Calculated properties

a mean-field microkinetic model on r²SCAN+rVV10//rev-vdW-DF2 (worse than guessing on published processes) run on thermal ALD recipe for Co on Co(0001) (Co(acac)2 dose, purge, SiH4 dose, purge), doses: 10 Pa for 2 s then 100 Pa for 10 s, with 5 s purges, acac: acetylacetonate (remark: this model missed its lab check; the model has no sink for the precursor's carbon, so any that stays limits growth; the precursor may be bound too weakly, as this method favours another spin; saturation is unsure, as dense layers rebuild the surface; no growth of Co, with solid Si favoured; that may be false, as this functional puts deposition too far uphill) finished: net Co loading per cycle at T = 100 °C = 0.00 atoms/nm², net Co loading per cycle at T = 200 °C = 0.00 atoms/nm², net Co loading per cycle at T = 300 °C = 0.00 atoms/nm², net Co loading per cycle at T = 400 °C = 0.00 atoms/nm²